Within r2SCAN, the 13 O atoms (those within 4 Å of the defect) at an O vacancy (charge 0; the missing O was bonded to 3 Ga; nearest metals Ga at 1.6 Å, Ga at 1.7 Å, Ga at 2.3 Å, Ga at 2.9 Å and Ga at 3.1 Å) in amorphous ternary oxide containing indium and gallium in a mole ratio of 1 to 2 (remark: not checked against measurements; a learned potential made the glass) is found to have a mean initial-state O 1s core-level shift (CLS) in binding energy vs. the same atoms without the defect of -0.01 eV.
The 11 O atoms (those within 4 Å of the defect) at an O vacancy (charge +2; the missing O was bonded to 2 Ga and 1 Zn; nearest metals Zn at 2.1 Å, Ga at 2.1 Å, Ga at 2.5 Å, Ga at 3.1 Å and Ga at 3.7 Å) in amorphous ternary oxide containing gallium and zinc in a mole ratio of 1 to 1 was studied in r2SCAN (remark: not checked against measurements; a learned potential made the glass; includes a lasting rearrangement of the glass; without the cell's charged background, about 0.2 eV higher per unit of positive charge), where its mean initial-state O 1s core-level shift (CLS) in binding energy vs. the same atoms without the defect equals 0.05 eV.
Within r2SCAN, the 13 non-hydroxyl O atoms (those within 4 Å of the defect) at interstitial H (charge +1; as a hydroxyl; nearest metals Ga at 2.2 Å, Ga at 2.4 Å, Ga at 2.6 Å, Ga at 3.1 Å and Zn at 3.3 Å) in amorphous ternary oxide containing gallium and zinc in a mole ratio of 2 to 1 (remark: not checked against measurements; a learned potential made the glass; without the cell's charged background, about 0.2 eV higher per unit of positive charge) is found to have a mean initial-state O 1s core-level shift (CLS) in binding energy vs. the same atoms without the defect of -0.05 eV.
The 13 O atoms (those within 4 Å of the defect) at an O vacancy holding one H (charge +1; as H on metal; the missing O was bonded to 1 In, 1 Ga and 1 Zn; nearest metals Zn at 1.8 Å, In at 2.0 Å, Ga at 2.5 Å, Ga at 3.3 Å and In at 3.7 Å) in amorphous InGaZnO4 quenched at 3 K/ps was studied in r2SCAN (remark: not checked against measurements; a learned potential made the glass; without the cell's charged background, about 0.2 eV higher per unit of positive charge), where its mean initial-state O 1s core-level shift (CLS) in binding energy vs. the same atoms without the defect equals 0.02 eV.
Within r2SCAN, the 11 O atoms (those within 4 Å of the defect) at interstitial H (charge -1; as H on metal; nearest metals Zn at 1.7 Å, Ga at 1.8 Å, Ga at 2.7 Å, Zn at 2.8 Å and Zn at 3.0 Å) in amorphous ternary oxide containing gallium and zinc in a mole ratio of 1 to 2 (remark: not checked against measurements; a learned potential made the glass; usually not the lowest form at this charge; includes a lasting rearrangement of the glass; without the cell's charged background, about 0.2 eV higher per unit of positive charge) is found to have a mean initial-state O 1s core-level shift (CLS) in binding energy vs. the same atoms without the defect of -0.10 eV.
Within r2SCAN, the 15 O atoms (those within 4 Å of the defect) at an O vacancy holding one H (charge +1; as H on metal; the missing O was bonded to 2 Ga and 1 Zn; nearest metals Ga at 1.7 Å, Ga at 1.7 Å, Zn at 2.6 Å, Ga at 3.5 Å and Zn at 3.5 Å) in amorphous In-Ga-Zn oxide (In:Ga:Zn = 2:3:1) (remark: not checked against measurements; a learned potential made the glass; includes a lasting rearrangement of the glass; without the cell's charged background, about 0.2 eV higher per unit of positive charge) is found to have a mean initial-state O 1s core-level shift (CLS) in binding energy vs. the same atoms without the defect of 0.08 eV.
The 12 O atoms (those within 4 Å of the defect) at an O vacancy (charge +2; the missing O was bonded to 2 In and 2 Zn; nearest metals Zn at 2.3 Å, Zn at 2.3 Å, In at 2.7 Å, In at 3.0 Å and Zn at 3.0 Å) in amorphous ternary oxide containing indium and zinc in a mole ratio of 1 to 2 was studied in r2SCAN (remark: not checked against measurements; a learned potential made the glass; without the cell's charged background, about 0.2 eV higher per unit of positive charge), where its mean initial-state O 1s core-level shift (CLS) in binding energy vs. the same atoms without the defect equals 0.15 eV.